First-principles data

Formula; Space group; System; lab value; Functional; Remark; Result
vysotskite (PdS); P42/m; -; band gap = 1.6 eV (approximate, n-type); GW (G0W0 from HSE06); -; calculated bandgap energy 0.85 eV
Ba2Mg(BO3)2; R-3m, rhombohedral; Mg_Ba center, at the chemical potential limit most favorable to the defect; -; r2SCAN with HSE06 band edges; -; ΔHf (EF = E_VBM + Eg/2) 1.95 eV
La3TaN4; Pmn2_1, orthorhombic; -; -; HSE06; -; calculated bandgap energy 0.30 eV
ZrO2 glass; -; Pt_i center, site-to-site average; -; HSE06; "this method failed its lab check; a learned potential made the glass"; "charge-state transition level (0/−1) referenced to the VBM 4.55 eV; charge-state transition level (0/−1) under the CBM 0.66 eV"